Crystal & Space group & Case & Theory & Remark & log₁₀(N$_{vac}$/N$_{host}$) for a trapped B fraction of 0.5 at T = 100 °C & log₁₀(N$_{vac}$/N$_{host}$) for a trapped B fraction of 0.5 at T = 400 °C & log₁₀(N$_{vac}$/N$_{host}$) for a trapped B fraction of 0.5 at T = 800 °C \\
\hline
MoP & P-6m2 & V_Mo–B complex & PBEsol on rescaled r2SCAN geometries & not checked against measurements & -11.2 & -6.7 & -4.6 \\